At the r2SCAN+rVV10 level, Ti2AlN MAX phase shows a formation energy from the elements of -1.33 eV atom⁻¹.
According to PBE, YSb4Te3 [Pm-3m, cubic] has a formation energy from the elements of -0.28 eV atom⁻¹.
According to r²SCAN, RbCo2As2 [I4/mmm, tetragonal] has a formation energy from the elements of -0.36 eV atom⁻¹.
At the r²SCAN level, NbGeSb [P4/nmm, tetragonal] shows a formation energy from the elements of -0.36 eV atom⁻¹.
According to HSE06, CsGaSiO4 [P6_3, hexagonal] has a formation energy from the elements of -2.42 eV atom⁻¹.
At the r²SCAN level, LiScSi [P4/nmm, tetragonal] shows a formation energy from the elements of -0.55 eV atom⁻¹.
At the r²SCAN level, ScTiN [Imma, orthorhombic] shows a formation energy from the elements of -1.39 eV atom⁻¹.
At the r²SCAN level, KLaGeS4 [P2_1, monoclinic] shows a formation energy from the elements of -1.52 eV atom⁻¹.
At the r²SCAN level, Sr6GaGe [R-3, rhombohedral] shows a formation energy from the elements of -0.26 eV atom⁻¹.
According to r²SCAN, IrPtB [Fddd, orthorhombic] has a formation energy from the elements of -0.05 eV atom⁻¹.
At the r²SCAN level, RbLiGe2I6 [R3] shows a formation energy from the elements of -0.77 eV atom⁻¹.
At the r²SCAN level, CsLiPbS2 [I-4m2, tetragonal] shows a formation energy from the elements of -1.00 eV atom⁻¹.
According to HSE06+D3, stannic sulfide (SnS2) [Pmmn, orthorhombic] has a formation energy from the elements of -0.44 eV atom⁻¹. In experiments on SnS2 (P-3m1), the formation enthalpy is -167 kJ/mol, or -0.577 eV/atom (298 K).
At the HSE06 level, ZnWO4 [P2/c] shows a formation energy from the elements of -1.96 eV atom⁻¹. As measured, it has a formation enthalpy of -1273.8 kJ/mol (monoclinic, 298 K).
According to r²SCAN, Ba2BiGaO6 [Fm-3m] has a formation energy from the elements of -2.16 eV atom⁻¹.
At the r2SCAN+rVV10 level, CsThTe4 [Cmcm] shows a formation energy from the elements of -1.12 eV atom⁻¹.
According to r²SCAN, orthorhombic PdS2 [Pbca] has a formation energy from the elements of -0.34 eV atom⁻¹. Experiment gives it a formation enthalpy of -81.2 kJ/mol, or -0.281 eV/atom (298 K).
At the r2SCAN+rVV10 level, MgTeO4 [Cmmm, orthorhombic] shows a formation energy from the elements of -1.82 eV atom⁻¹.
At the r²SCAN level, magnesium dihydride (MgH2) [R3, rhombohedral] shows a formation energy from the elements of -0.21 eV atom⁻¹. In experiments on MgH2 (tetragonal, P42/mnm), the formation enthalpy is -18.6 kcal/mol.
According to r2SCAN+rVV10, Si2PF11 [Cm] has a formation energy from the elements of -3.14 eV atom⁻¹.
At the r²SCAN level, SnTaS2 [P6_3/mmc, hexagonal] shows a formation energy from the elements of -0.94 eV atom⁻¹.
At the r²SCAN level, NiIr3Be2 [Cmcm, orthorhombic] shows a formation energy from the elements of -0.32 eV atom⁻¹.
At the r²SCAN level, Nb3Re3Si2B [P-62m, hexagonal] shows a formation energy from the elements of -0.63 eV atom⁻¹.
At the r²SCAN level, PbThSe [P4/nmm, tetragonal] shows a formation energy from the elements of -1.27 eV atom⁻¹.